DFT results

DFT (r2SCAN) run on tetragonal Cu4La3P4O2 (I4/mmm) finished: rms Fermi velocity = 4.10 10⁵ m/s, plasma frequency anisotropy ωp,mid/ωp,min = 3.3
DFT (r2SCAN) run on Fe2RuIr (I4/mmm) finished: rms Fermi velocity = 4.32 10⁵ m/s
DFT (r2SCAN) run on PbMo6S8 (R-3) finished: rms Fermi velocity = 1.48 10⁵ m/s, anisotropy ratio of the plasma frequency (max/min) = 1.26
DFT (r2SCAN) run on tetragonal FeSc2H2 (I4/mmm) finished: rms Fermi velocity = 2.80 10⁵ m/s
DFT (r2SCAN) run on tetragonal CrNb4Ge3 (I4/mcm) finished: rms Fermi velocity = 2.18 10⁵ m/s
DFT (r2SCAN) run on monoclinic Ru4Ni16Ti3P6 (C2) finished: rms Fermi velocity = 0.96 10⁵ m/s
DFT (r2SCAN) run on tetragonal GaMn3H (P4mm) finished: rms Fermi velocity = 2.12 10⁵ m/s, majority-spin plasma frequency squared minus minority-spin plasma frequency squared = 0.0 eV²
DFT (r2SCAN) run on florenskyite (FeTiP) finished: rms Fermi velocity = 2.03 10⁵ m/s, majority-spin plasma frequency squared minus minority-spin plasma frequency squared = 0.0 eV²
DFT (r2SCAN) run on Ta3Se2 (I4/mmm) finished: rms Fermi velocity = 6.31 10⁵ m/s, r2SCAN mean in-plane plasma frequency ωp,∥ = 5.12 eV
DFT (r2SCAN) run on tetragonal W3LaO9 (P4/mmm) finished: rms Fermi velocity = 5.57 10⁵ m/s
DFT (r2SCAN) run on tetragonal SnFe8Zr3 (P-4m2) finished: rms Fermi velocity = 2.58 10⁵ m/s, majority-spin plasma frequency squared minus minority-spin plasma frequency squared = 0.7 eV²
r2SCAN+rVV10 run on orthorhombic PtPdLi2 (Pnma) finished: rms Fermi velocity = 8.37 10⁵ m/s, electron mean free path–resistivity product λρ_0 = 10.5 10⁻¹⁶ Ω m², ρ0λ along the optimal transport axis = 6.8 10⁻¹⁶ Ω m², ρλ along the worst axis = 39.3 10⁻¹⁶ Ω m², maximum plasma frequency over all directions = 7.99 eV, ħω_p,max − ħω_p,min = 4.92 eV